Computed values

A surface Pt atom (bonded to 9 Pt, and to N and 3 Si of the adsorbate; 0.1 Å below the adsorbate-free surface's top heavy atom) beside reacted trisilylamine (split into H3NSi3 (on Pt) and 6 × H (on Pt)) on bare Pt(111) slab (coverage 0.94 per nm²) was studied in r²SCAN+rVV10 (remark: other products may be lower), where its shortest Pt–Pt bond length equals 2.70 Å, its maximum Pt–Pt bond length equals 2.83 Å, its bond length between surface Pt and adsorbate N equals 2.37 Å and its bond length between surface Pt and adsorbate Si equals 2.70 Å.